## ZnTe (space group F-43m), Sn on Te's site
HSE06 results
distance from the Sn atom to its nearest neighbour, Zn (charge +1): 2.59 Å
displacement of the Sn atom from the lattice site (charge +1): 0.41 Å
distance from the Sn atom to its nearest neighbour, Zn (charge 0): 2.57 Å
displacement of the Sn atom from the lattice site (charge 0): 0.07 Å
distance from the Sn atom to its nearest neighbour, Zn (charge -1): 2.52 Å
displacement of the Sn atom from the lattice site (charge -1): 0.06 Å